{"compound": "monoclinic AlGaO3", "method": "PBE", "mh* (harmonic average over directions) [m₀]": 4.275}
{"compound": "NaNO2", "space_group": "Imm2", "system": "(100) surface, 5.3 Å film", "method": "PBEsol", "VBM depth below vacuum [eV]": 5.3}
{"compound": "YB2C2", "space_group": "P4/mbm", "system": "neutral B vacancy, 40-atom cell, from the pure elements", "method": "PBEsol", "ΔEf [eV]": 3.1}
{"compound": "NiPt", "space_group": "R-3m", "system": "(11-20) surface, 8.0 Å film", "method": "PBEsol", "electron work function [eV]": 5.1}
{"compound": "Li2Au5", "space_group": "C2/m", "system": "(110) surface, 8.0 Å film", "method": "PBEsol", "electron work function [eV]": 4.5}
{"compound": "BeO4Te", "space_group": "I-4, tetragonal", "system": "Be-site B, substituted fraction x = 1/5", "method": "PBEsol", "remark": "doubtful", "net μ_spin per cell [μB]": 0.235, "largest single-site spin moment (m_max) [μB]": 0.009}
{"compound": "Bi2Te2S", "space_group": "R-3m", "system": "sheet, 3 layers", "method": "LDA", "electron affinity (EA) [eV]": 4.9}
{"compound": "GeSiSn2", "space_group": "Imm2, orthorhombic", "method": "PET-OMat-S (machine-learned potential)", "formation energy per atom [eV/atom]": 0.1}